PBEsol run on AlB4N5 [R3m, #160], +1% biaxial strain parallel to (0001), zero out-of-plane strain finished: calculated band gap Eg = 2.74 eV
LDA run on Cu2CdSnTe4 [I-42m], +2.25% uniaxial strain along [100] finished: mean atomic volume = 28.4 Å^3/atom
r2SCAN run on CdZn2S3 [I-4m2, #119], +2.25% biaxial strain parallel to (001), zero out-of-plane strain finished: hole eff. mass (directional harmonic avg.) = 0.411 m0, energy difference ΔE with respect to the unstrained lattice = 9.253 meV atom⁻¹, mean in-plane normal stress in the tension-positive convention = 3.130 GPa
HSE06 run on HgHBr [P1, #1] finished: calculated band gap Eg = 2.67 eV
OFR2 run on L10 VPt finished: D(E) averaged from about 0.2 eV below to about 0.2 eV above EF = 0.662 states/eV per atom, mean carrier speed at the Fermi energy = 4.668 10⁵ m/s
r2SCAN run on NaYIn2Br6 [R3, #146], +3.6% shear deformation between [0001] and [11-20] finished: energy difference ΔE with respect to the unstrained lattice = 0.974 meV atom⁻¹, stress in shear = 0.250 GPa
r2SCAN+SOC run on Sc4Sb3Se [Cmmm, #65] finished: D(E) averaged from about 0.2 eV below to about 0.2 eV above EF = 0.301 states/eV per atom
PBEsol run on YSc3S4 [Pm-3m, #221] finished: bulk modulus B0 = 108 GPa